Task: estimate the LAK + Landauer transport result for Zn at the Σ3 (112) symmetric tilt boundary with a [1-10] tilt axis in fcc rhodium (substituting for Rh, 1.41 solute atoms per nm²) (remark: the same calculation in r2SCAN missed its lab check on pure metals' clean boundaries; may not be converged).
Answer: impurity-induced excess boundary resistance (resistance × area) 0.056 fΩ m², specific resistance 0.403 fΩ m², mean electron reflection probability 48.5 % and Landauer conductance per unit area 1.203 ×10¹⁵ S/m²

Q: What does r2SCAN+rVV10 give for the band of the rock of NH2 bonded to Si (mixed with the motion of the slab's own bonds; one mode per cell) at the reacting site before the step N-Hf(NH2)(NMe2)2* + NH3 → N-Hf(NH2)2(NMe2)* + HNMe2 (earlier: Hf(NMe2)4 binds at N-H and loses NMe2 as HNMe2, then NH3 replaces the grafted group's NMe2 with NH2, releasing HNMe2) on β-phase Si3N4 (0001) surface with areal densities of 6.0 NH2/nm² and 6.0 NH/nm² (1.5 nm² cell) (remark: such values missed their lab check in r2SCAN+rVV10)?
A: The band position (harmonic approximation) is 952 cm-1.

Task: estimate the transition-state theory with Eckart tunneling on ωB97M-V//ωB97X-D3(BJ) result for the reaction of CrO2Cl2 with Si2Cl6 to form CrO2(SiCl3)Cl and SiCl4 in the gas phase (remark: not checked against measurements).
Answer: log10 of the per-collision reaction probability at 100 °C in the high-pressure limit -37.0, log10 of the per-collision reaction probability at 200 °C in the high-pressure limit -30.5, log10 of the per-collision reaction probability at 300 °C in the high-pressure limit -26.2 and log10 of the per-collision reaction probability at 400 °C in the high-pressure limit -23.1

Q: What does PBEsol on rescaled r2SCAN geometries give for a self-supporting film (orientation (111), thickness 1.85 nm) of TiAl (titanium monoaluminide) in P4/mmm, #123 (indices of the four-atom cell, 8 atomic layers, 300 K, current along [1-10]) (remark: not checked against measurements; a lower magnetic state may have been missed; functionals differ widely on its moments)?
A: The ballistic conductance per width G/W at -0.2 eV relative to the Fermi level is 14.8 G₀/nm, the ballistic conductance per width G/W at -0.1 eV relative to the Fermi level is 14.8 G₀/nm, the ballistic conductance per width G/W at +0.1 eV relative to the Fermi level is 13.6 G₀/nm and the ballistic conductance per width G/W at +0.2 eV relative to the Fermi level is 12.4 G₀/nm.

Q: What does DD-PBE0 on HSE06 geometries give for a hydrogen–yttrium defect pair (H_i–Y_Zr) in ordered Hf0.5Zr0.5O2 in Pc, #7 (polar orthorhombic phase, Hf and Zr in alternate (001) planes, charge -1, spin 1/2, about C1 symmetry, nucleus: Zr with 7 O at 2.04 to 2.31 Å, 3.55 Å from the atom with the most spin) (remark: hardly checked against measurements for such a metal; this charge is never the stable one; much of the isotropic part may be the PAW potential's error; the isotropic part is numerically unsure by about 3 MHz; the orbital term is left out, and may be large; the isotropic part lacks core polarization)?
A: The ⁹¹Zr isotropic hyperfine coupling constant is -10.3 MHz.

Q: What does RPBE on rescaled r2SCAN geometries give for B trapped at a vacancy of C in VC in Fm-3m (B next to 6 V, including the vacancy's formation, B taken from B2H6 with release of H2, removed C referred to the pure element) (remark: not checked against measurements; run without spin, though r2SCAN would give the crystal moments)?
A: The E_sol (no ZPE) is 0.29 eV and the energy of solution corrected for zero-point vibrations using r2SCAN frequencies is -0.02 eV.

Q: What does rev-vdW-DF2 give for Al(CH3)2Cl adsorbed on Al-terminated RuAl(100) precovered with 5.6 Cl per nm² (1.07 nm² cell) (remark: the search may have missed a lower arrangement of the layer)?
A: The minimum Al(ads)-Al(surf) bond distance is 2.50 Å, the shortest Al–Ru bond length between adsorbate and surface is 2.64 Å, the shortest C–Al bond length between adsorbate and surface is 2.19 Å, the shortest Cl–Al bond length between adsorbate and surface is 2.47 Å, the longest Al–C bond in the adsorbed species is 2.09 Å and the Al–Cl bond length in the adsorbate is 2.24 Å.

Task: estimate the PBEsol on r2SCAN+rVV10 geometries result for a shorted capacitor of polar (Pca21) ZrO2 (001) between Cr(110) electrodes (8 cation planes thick, bcc Cr strained to fit the film, abrupt single-domain model, polarization counted from cubic fluorite) (remark: not checked against measurements).
Answer: internal electric field along the film normal (positive along the polarization) -0.8 MV/cm